Ca₂SnTeO₆ (C2/m)
functional: GGA-PBE
mass density: 5.087 g/cm^3
average nearest-neighbor distance: 2.156 Å
unit cell dimension a: 9.976 Å
unit-cell parameter b: 5.841 Å
c: 5.752 Å
cell angle beta (conventional cell): 124.6 °

Ba₂ZrTiSe₆ (P-3m1), pressure: 4.5 GPa
functional: GGA-PBEsol
unit cell dimension a: 6.831 Å
c: 5.950 Å
mass density: 6.130 g/cm^3
average nearest-neighbor distance: 2.721 Å
shortest Zr nearest-neighbour distance: 2.620 Å
maximum first-shell bond length around zirconium: 2.620 Å